DFT results

amorphous Si3N4 film surface with NH2 and NH site densities of 4.3 and 4.3 nm⁻², respectively, reaction Ru(tmm)(CO)3 → Ru(tmm)(CO)2* + CO (Ru(tmm)(CO)3 = tricarbonyl(trimethylenemethane)ruthenium) at a full inhibitor layer of pinacolborane (bound by HBpin + H* → BC6H12O2* + H2; 1.7 per nm²), lateral cell area: 1.16 nm² by rev-vdW-DF2//r²SCAN+rVV10 (remark: not checked against measurements; from a constrained structure, not a true saddle; its edge-sharing tetrahedra may be unusually reactive; one patch of a glass that a learned potential made; the constraint may raise the top; the slab has a lower form) => transition-state energy (relative to the separated reactants) 2.68 eV, activation barrier (from the adsorbed state) 3.15 eV, shift of the transition-state energy by the inhibitor (inhibited less uninhibited surface, each at its best site) 1.69 eV
TiN(111) slab with F adatoms filling all the positions that would continue the N sublattice, reaction F* + HfCp(NMe2)3 → NMe2* + Hf(C5H5)F(NMe2)2 (HfCp(NMe2)3 = (cyclopentadienyl)tris(dimethylamido)hafnium), lateral cell area: 0.93 nm² by optB88-vdW//r²SCAN+rVV10 (remark: not checked against measurements) => reaction energy (from the separated reactants to the adsorbed products) -0.37 eV, reaction energy (from the separated reactants to the separated products) 0.53 eV, desorption energy of the gaseous product 0.90 eV
amorphous HfO2 with 6.7×10¹⁴ OH/cm², reaction Hf(NMe2)4 → HfC8H24N4(H)* (in which the surface's O-H bond parts, with what it took from the surface in brackets; Hf(NMe2)4 = tetrakis(dimethylamido)hafnium) at a full inhibitor layer of butyltrihydroxysilane (bound by Si(nBu)(OH)3 + OH* → SiC4H11O3* + H2O; 4.2 per nm²), less one molecule per cell,, 10 Pa gas pressure, 1.19 nm² cell by transition-state theory on ωB97M-V//r²SCAN+rVV10 (remark: not checked against measurements; from a constrained structure, not a true saddle; one patch of a glass that a learned potential made; the reference layer relaxed to a lower form; with estimated vibrations) => log10 of the rate constant of the reaction from the adsorbed state in s⁻¹ (250 °C) 8.7
clean Cu(111) surface, reaction Hf(NMe2)4 → C8H23HfN4* + H* (by C-H scission; Hf(NMe2)4 = tetrakis(dimethylamido)hafnium) at a full inhibitor layer of 1,3-diisopropylimidazol-2-ylidene (bound by IiPr → IiPr*; 1.3 per nm²), less one molecule per cell,, lateral cell area: 1.48 nm² by r²SCAN+rVV10 (remark: an unconfirmed saddle) => Bader charge of the reacting Cu atom at the transition state 0.09 e, Bader charge of the reacting C atom at the transition state 0.56 e, Bader charge of the reacting H atom at the transition state -0.22 e
clean Ru(0001) surface, reaction C4H11OSi* + H2 → SiMe3(OMe) + H* at a full inhibitor layer of methoxytrimethylsilane (bound by SiMe3(OMe) → SiC4H11O* + ½ H2; 2.5 per nm²), 10 Pa gas pressure, 1.57 nm² cell by transition-state theory on optB88-vdW//r²SCAN+rVV10 (remark: r2SCAN+rVV10 missed its lab check on layers' densities and losses; a barrierless path may exist; a higher saddle may lie on the way; some of the layer's molecules broke further as it was packed) => log10 of the reverse rate constant in s⁻¹ (250 °C) 4.4, log10 of the reaction probability per collision (250 °C) -4.4
clean W(110) surface, reaction Hf(MeCp)2Me2 → Hf(MeCp)Me2* + MeCp* (Hf(MeCp)2Me2 = dimethylbis(methylcyclopentadienyl)hafnium) at a full inhibitor layer of aniline (bound by aniline → C6H6N* + ½ H2; 2.7 per nm²), 10 Pa gas pressure, 1.48 nm² cell by transition-state theory on optB88-vdW//r²SCAN+rVV10 (remark: not checked against measurements; from a constrained structure, not a true saddle; the final products' energy is unknown; the inhibitors move aside, over an unknown barrier; with estimated vibrations) => log10 of the net rate per site in s⁻¹, ignoring competing reactions (150 °C) -61.6, log10 of the net rate per site in s⁻¹, ignoring competing reactions (250 °C) -50.4, log10 of the net rate per site in s⁻¹, ignoring competing reactions (350 °C) -42.8
Si(100)-2×1 fully covered by H–Si–Si–OH dimers with the same orientation along the row, reaction Si-H* + Ru(tmm)(CO)3 → Si-Ru(CO)3(tmm·H)* (Ru(tmm)(CO)3 = tricarbonyl(trimethylenemethane)ruthenium) at a full inhibitor layer of (dimethylamino)trimethylsilane (bound by SiMe3(NMe2) + H* → SiC3H9* + C2H7N; 3.4 per nm²), 10 Pa gas pressure, 1.18 nm² cell by transition-state theory on optB88-vdW//r²SCAN+rVV10 (remark: not checked against measurements; a surface atom is drawn up, over an unknown barrier; an electron may have moved between the precursor and the surface; from a constrained structure, not a true saddle; its electronic state is in doubt; other bonds change too; the final products' energy is unknown; with estimated vibrations) => log10 of the net rate per site in s⁻¹, ignoring competing reactions (150 °C) -66.0, log10 of the net rate per site in s⁻¹, ignoring competing reactions (250 °C) -53.6, log10 of the net rate per site in s⁻¹, ignoring competing reactions (350 °C) -45.2
amorphous SiO2 with 4.1×10¹⁴ OH/cm², reaction O-[C3H9Si]* + AlHMe2 → O-AlHMe* + [C3H9Si]Me (AlHMe2 = hydridodimethylaluminium) at a full inhibitor layer of (dimethylamino)trimethylsilane (bound by SiMe3(NMe2) + H* → SiC3H9* + C2H7N; 2.8 per nm²), 10 Pa gas pressure, 1.45 nm² cell by transition-state theory on r²SCAN+rVV10 (remark: not checked against measurements; one patch of a glass that a learned potential made; the slab has a lower form; with estimated vibrations) => log10 of the net rate per site in s⁻¹, ignoring competing reactions (150 °C) -9.1, log10 of the net rate per site in s⁻¹, ignoring competing reactions (250 °C) -7.7, log10 of the net rate per site in s⁻¹, ignoring competing reactions (350 °C) -6.8
amorphous Al2O3 with 7.2 OH per nm², reaction O-H* + MoCl5 → O-MoCl4* + HCl at a full inhibitor layer of phenylphosphonic acid (bound by PhPO3H2 + OH* → PC6H6O3* + H2O; 3.6 per nm²), less one molecule per cell,, 1.11 nm² cell, gas at 10 Pa by transition-state theory on r²SCAN+rVV10 (remark: not checked against measurements; one patch of a glass that a learned potential made; the slab has a lower form; with estimated vibrations) => Arrhenius activation energy of the reaction from the adsorbed state (400 °C) 1.28 eV, log10 of the prefactor of the reaction from the adsorbed state in s⁻¹ (400 °C) 13.2, log10 of the rate constant of the reaction from the adsorbed state in s⁻¹ (400 °C) 3.6, log10 of the reverse rate constant in s⁻¹ (400 °C) 12.6, log10 of the reaction probability per collision (400 °C) -7.2